| compound | method | remark | shortest bond from adsorbate C to surface Mo [Å] | shortest bond from adsorbate H to surface Mo [Å] | longest C-H bond length within the adsorbate [Å] | longest C-C bond length within the adsorbate [Å] |
|---|---|---|---|---|---|---|
| CH3CHCH adsorbed on the Mo (321) facet | rev-vdW-DF2 | some starts fell apart, so it may be short-lived | 2.15 | 2.02 | 1.16 | 1.53 |